monoclinic ScGaAl2N4 [#10] / WC / conduction-band effective mass: 0.30 m₀
tetragonal ReAlSn [#107] / TASK / conduction-band effective mass: 0.39 m₀
CsRbLiBi [P21/m] / GGA-PBEsol / conduction-band effective mass: 0.13 m₀
monoclinic Mg2Cd3Se3S2 [#8] / r²SCAN / conduction-band effective mass: 0.18 m₀
AgCuHgSiS4 [I-4] / r²SCAN / conduction-band effective mass: 0.17 m₀
hexagonal FrScS2 [#194] / HSE / conduction-band effective mass: 0.49 m₀
Sn2Si3Ge3 [Cm] / r²SCAN (remark: doubtful) / conduction-band effective mass: 0.23 m₀
orthorhombic Na3HF2 [#71] / r²SCAN / conduction-band effective mass: 0.71 m₀
rhombohedral ordered Cd0.8Zn0.2Te [#160] / WC / conduction-band effective mass: 0.07 m₀
monoclinic GeTiO3 [#11] / rVV10 (remark: doubtful) / conduction-band effective mass: 1.93 m₀
tetragonal MgAg2SiSe4 [#121] / r²SCAN+SOC / conduction-band effective mass: 0.17 m₀
MgHgZnSe3 [Cm] / GGA-PBEsol / conduction-band effective mass: 0.08 m₀
orthorhombic Al2PSbO8 [#65] / r²SCAN+rVV10 / conduction-band effective mass: 0.36 m₀
orthorhombic CsLiCdTeSe [#20] / GGA-PBEsol / conduction-band effective mass: 0.18 m₀
tetragonal Ga4NSbPAs [#82] / TASK / conduction-band effective mass: 0.09 m₀
monoclinic CaMgCdSb2 [#8] / GGA-PBEsol (remark: doubtful) / conduction-band effective mass: 0.28 m₀